Simulation summary

compound, space group, system, functional, remark, substitutional energy [eV]
trigonal TaW₃S₅Se₃, #156, "Sb_W (site 1 of 3), substituted fraction x = 1/9", DFT (r2SCAN), doubtful: it includes the strain energy of another functional's geometry, 4.6
rhombohedral InRhF₆, #148, "Mn_Rh, substituted fraction x = 1/4", WC, doubtful: it includes the strain energy of another functional's geometry, -3.3
monoclinic CaY₂HfAs₄, #10, "Bi_Ca, substituted fraction x = 1/4", DFT-PBEsol, -, 2.9
La5CoSn, P4/mmm, "Au substituting for Co, 1 in 4", hybrid DFT (HSE06), -, -1.9
monoclinic Sr₂Bi₂O₅, #11, "Zr_Bi (site 1 of 2), substituted fraction x = 1/8", SOGGA, doubtful: it includes the strain energy of another functional's geometry, -4.2
triclinic bismuth niobate, -, "Ta_Nb (site 2 of 2), substituted fraction x = 1/4", r2SCAN+D3(BJ)-ATM, -, -0.7
orthorhombic AgAlSSe, #24, "Ge_Al, substituted fraction x = 1/8", MACE-MPA-0 (machine-learned potential), -, 2.4
monoclinic hafnium trisulfide, #11, "Zn_S (site 2 of 3), substituted fraction x = 1/24", HSE06+D3(BJ), -, 1.3